amorphous InGaZnO₄ quenched at 3 K/ps, O atom (bonded to 2 In and 2 Zn; 2.95 Å from the defect) at interstitial H (charge +1; as a hydroxyl; nearest metals Zn at 2.4 Å, Zn at 2.4 Å, In at 2.6 Å, Zn at 2.7 Å and In at 2.9 Å) / LAK on r2SCAN geometries (remark: such values missed their lab check; a learned potential made the glass) / C_Q(¹⁷O) 2.68 MHz